Simulation summary

Within PBEsol+D3(BJ), a (11-20)-oriented Ba2AuN surface [R3m] (7.9 Å slab) is found to have an ionization energy of 2.07 eV.
Within r2SCAN+rVV10, Mn substituting for Nb in NbW2Ge2Si4 [Fmm2] (1 in 4) is found to have a density of states within about 0.4 eV of the Fermi level of 0.214 states/eV per atom.
Within rMS-RPBEl, a neutral As-on-Ga antisite (next to 1 N) in Ga3B5N4As4 [Cm] (32-atom cell, from the pure elements) (remark: doubtful: it includes the strain energy of another functional's geometry) is found to have a formation energy of 0.92 eV.
Within HSE06+D3(BJ), VSn2TaSe8 [P2/m] is found to have a largest spin moment on one atom of 1.850 μB.
Within HSE06 hybrid DFT, ordered CdS0.6Te0.4 [Imm2] is found to have a formation energy of -0.65 eV/atom.
Within r2SCAN meta-GGA, MgScCu2 [P4/mmm] is found to have a density of states within about 0.4 eV of the Fermi level of 0.493 states/eV per atom.
ordered In1.5Al0.5O3 [P-6m2] was studied in HISS, where its theoretical band gap equals 3.76 eV.
Substitutional phosphorus on the sulfur site (PS) (5-fold site) in LaYS3 [P2_1/m] (1 in every 24 substituted) was studied in HSE06 hybrid DFT (remark: doubtful), where its largest spin moment on one atom equals 0.531 μB.
Within r2SCAN+D3(BJ), a neutral vacancy on the boron sublattice (VB) in HgB2C8N8 [P-3m1] (supercell size: 38 atoms) is found to have a mean outward shift of the defect site's first shell of neighbours of -0.450 Å and a largest shift of a host atom of 1.623 Å.
Within HSE06 hybrid DFT, Ga2Al3BN6 [R3] is found to have a theoretical widest gap near the Fermi level of 4.750 eV and a theoretical gap between filled and empty levels of 4.750 eV.
A neutral Ge vacancy (site 2 of 3) in Ca2Pt3AuGe4 [P-4m2] (30-atom cell, from the pure elements) was studied in DFT (PBEsol), where its formation energy equals 1.39 eV.
A neutral vacancy on the arsenic sublattice (VAs) (site 2 of 4) in ordered Zr0.75Ti0.25As [P3m1] (vs. pure elements, 32 atoms/cell) was studied in r2SCAN meta-GGA, where its formation energy equals 4.05 eV.
Within CAM-B3LYP+SOC, Ca9Sn3O2 [P-3m1] is found to have a theoretical widest gap near the Fermi level of 2.782 eV and a theoretical gap between filled and empty levels of 2.782 eV.
Sc2Nb3Ge3 [Amm2] was studied in r2SCAN-L, where its density of states within about 0.4 eV of the Fermi level equals 0.532 states/eV per atom.
Within DFT (PBEsol), La2Ru4Al3InB2 [I4mm] is found to have a formation energy of -0.56 eV/atom.
Within DFT (PBEsol), a neutral niobium-on-barium antisite defect (NbBa) (site 1 of 2) in Ba3NbTi2O9 [P-3m1] (vs. pure elements, 30 atoms/cell) is found to have a formation energy of 5.31 eV.